First-principles data

Crystal	Case	Method	Remark	⁹¹Zr isotropic hyperfine coupling constant [MHz]
m-O2Zr	C–Si complex (C_O–Si_Zr), charge -1, spin 1/2, on the O site with 4 Zr at a mean 2.21 Å, about C1 symmetry, nucleus: Zr with 6 O at 2.03 to 2.35 Å and 1 C at 2.35 Å, 2.35 Å from the atom with the most spin	r2SCAN on HSE06 geometries	this charge is never the stable one; the isotropic part is numerically unsure by about 3 MHz; the isotropic part lacks core polarization; in a test radical the isotropic part was over 25% off the all-electron value	-8.29